Computed values

ωB97M-V//ωB97X-D3(BJ) predicts that gaseous Ga(NCO)3 (name: tris(isocyanato)gallium) has a Ga 4s contribution to the orbital occupied by the extra electron at the optimized anion geometry of 36 %, a Ga 4p contribution to the orbital occupied by the extra electron at the optimized anion geometry of 31 %, a N 2p contribution to the orbital occupied by the extra electron at the optimized anion geometry of 12 %, an O 2p contribution to the orbital occupied by the extra electron at the optimized anion geometry of 7 %, a C 2p contribution to the orbital occupied by the extra electron at the optimized anion geometry of 5 % and a fraction of the relaxed anion's excess-electron orbital outside the occupied free-atom shells of 5 %.

ωB97M-V//ωB97X-D3(BJ) predicts that gaseous GaMe(SMe) (name: (methanethiolato)(methyl)gallium) has a Ga 4s contribution to the orbital occupied by the extra electron at the optimized anion geometry of 32 %, a Ga 4p contribution to the orbital occupied by the extra electron at the optimized anion geometry of 30 %, a C 2p contribution to the orbital occupied by the extra electron at the optimized anion geometry of 13 %, a S 3p contribution to the orbital occupied by the extra electron at the optimized anion geometry of 12 %, a fraction of the relaxed anion's excess-electron orbital outside the occupied free-atom shells of 6 % and a root-mean-square (RMS) radius of the orbital occupied by the extra electron in the geometry-optimized anion of 2.2 angstrom.

ωB97M-V//ωB97X-D3(BJ) predicts that gaseous GaCl2(OSiMe3) (name: dichloro(trimethylsiloxo)gallium) has a Ga 4s contribution to the orbital occupied by the extra electron at the optimized anion geometry of 35 %, a Ga 4p contribution to the orbital occupied by the extra electron at the optimized anion geometry of 27 %, a Cl 3p contribution to the orbital occupied by the extra electron at the optimized anion geometry of 24 %, an O 2p contribution to the orbital occupied by the extra electron at the optimized anion geometry of 4 %, a fraction of the relaxed anion's excess-electron orbital outside the occupied free-atom shells of 6 % and a root-mean-square (RMS) radius of the orbital occupied by the extra electron in the geometry-optimized anion of 2.0 angstrom.

ωB97M-V//ωB97X-D3(BJ) gives gaseous GaCl3(PMe3) (name: trichloro(trimethylphosphine)gallium) a Ga 4s contribution to the orbital occupied by the extra electron at the optimized anion geometry of 40 %, a Cl 3p contribution to the orbital occupied by the extra electron at the optimized anion geometry of 36 %, a Ga 4p contribution to the orbital occupied by the extra electron at the optimized anion geometry of 16 %, a fraction of the relaxed anion's excess-electron orbital outside the occupied free-atom shells of 4 % and a root-mean-square (RMS) radius of the orbital occupied by the extra electron in the geometry-optimized anion of 2.2 angstrom.

ωB97M-V//ωB97X-D3(BJ) gives gaseous GaF2Cl (name: chlorodifluorogallium) a Ga 4s contribution to the orbital occupied by the extra electron at the optimized anion geometry of 42 %, a Ga 4p contribution to the orbital occupied by the extra electron at the optimized anion geometry of 21 %, a F 2p contribution to the orbital occupied by the extra electron at the optimized anion geometry of 14 %, a Cl 3p contribution to the orbital occupied by the extra electron at the optimized anion geometry of 14 %, a fraction of the relaxed anion's excess-electron orbital outside the occupied free-atom shells of 8 % and a root-mean-square (RMS) radius of the orbital occupied by the extra electron in the geometry-optimized anion of 1.9 angstrom.

ωB97M-V//ωB97X-D3(BJ) predicts that gaseous GaFCl (name: chlorofluorogallium) has a Ga 4s contribution to the orbital occupied by the extra electron at the optimized anion geometry of 47 %, a Cl 3p contribution to the orbital occupied by the extra electron at the optimized anion geometry of 25 %, a Ga 4p contribution to the orbital occupied by the extra electron at the optimized anion geometry of 13 %, a F 2p contribution to the orbital occupied by the extra electron at the optimized anion geometry of 10 %, a fraction of the relaxed anion's excess-electron orbital outside the occupied free-atom shells of 5 % and a root-mean-square (RMS) radius of the orbital occupied by the extra electron in the geometry-optimized anion of 2.0 angstrom.

ωB97M-V//ωB97X-D3(BJ) gives gaseous GaMe(NHMe) (name: methyl(methylamido)gallium) a Ga 4s contribution to the orbital occupied by the extra electron at the optimized anion geometry of 34 %, a Ga 4p contribution to the orbital occupied by the extra electron at the optimized anion geometry of 32 %, a C 2p contribution to the orbital occupied by the extra electron at the optimized anion geometry of 15 %, a H 1s contribution to the orbital occupied by the extra electron at the optimized anion geometry of 5 %, a fraction of the relaxed anion's excess-electron orbital outside the occupied free-atom shells of 7 % and a root-mean-square (RMS) radius of the orbital occupied by the extra electron in the geometry-optimized anion of 2.1 angstrom.

ωB97M-V//ωB97X-D3(BJ) predicts that gaseous Ga(NMe2)2 (name: bis(dimethylamido)gallium) has a Ga 4s contribution to the orbital occupied by the extra electron at the optimized anion geometry of 31 %, a N 2p contribution to the orbital occupied by the extra electron at the optimized anion geometry of 27 %, a Ga 4p contribution to the orbital occupied by the extra electron at the optimized anion geometry of 25 %, a H 1s contribution to the orbital occupied by the extra electron at the optimized anion geometry of 6 % and a root-mean-square (RMS) radius of the orbital occupied by the extra electron in the geometry-optimized anion of 2.2 angstrom.

ωB97M-V//ωB97X-D3(BJ) gives gaseous GaMeF (name: fluoro(methyl)gallium) a Ga 4s contribution to the orbital occupied by the extra electron at the optimized anion geometry of 33 %, a Ga 4p contribution to the orbital occupied by the extra electron at the optimized anion geometry of 26 %, a C 2p contribution to the orbital occupied by the extra electron at the optimized anion geometry of 21 %, a F 2p contribution to the orbital occupied by the extra electron at the optimized anion geometry of 5 %, a C 2s contribution to the orbital occupied by the extra electron at the optimized anion geometry of 4 % and a fraction of the relaxed anion's excess-electron orbital outside the occupied free-atom shells of 7 %.

ωB97M-V//ωB97X-D3(BJ) predicts that gaseous GaCl2(NSi2H6) (name: dichloro(disilylamido)gallium) has a Ga 4s contribution to the orbital occupied by the extra electron at the optimized anion geometry of 33 %, a Ga 4p contribution to the orbital occupied by the extra electron at the optimized anion geometry of 26 %, a Cl 3p contribution to the orbital occupied by the extra electron at the optimized anion geometry of 22 %, a N 2p contribution to the orbital occupied by the extra electron at the optimized anion geometry of 7 %, a fraction of the relaxed anion's excess-electron orbital outside the occupied free-atom shells of 6 % and a root-mean-square (RMS) radius of the orbital occupied by the extra electron in the geometry-optimized anion of 2.0 angstrom.

ωB97M-V//ωB97X-D3(BJ) gives gaseous GaMe(NH2) (name: amido(methyl)gallium) a Ga 4s contribution to the orbital occupied by the extra electron at the optimized anion geometry of 34 %, a Ga 4p contribution to the orbital occupied by the extra electron at the optimized anion geometry of 32 %, a C 2p contribution to the orbital occupied by the extra electron at the optimized anion geometry of 15 %, a H 1s contribution to the orbital occupied by the extra electron at the optimized anion geometry of 6 %, a fraction of the relaxed anion's excess-electron orbital outside the occupied free-atom shells of 7 % and a root-mean-square (RMS) radius of the orbital occupied by the extra electron in the geometry-optimized anion of 2.1 angstrom.